DFT results

At the r²SCAN level, Ag2AuF8 (space group #12) shows a lightness in the CIE L*a*b* color space of 80, an a* coordinate in CIELAB color space of -18, a CIELAB b* (+ yellow, − blue) of 23 and a chroma in the CIE L*a*b* colour space of 29. At the r²SCAN+rVV10 level, In4SbAs3 (space group #215) shows a solar energy absorption of an opaque layer of 63 %, a VLT (10 nm film) of 36 % and an interband ε2 averaged over 800–2500 nm of 2.9.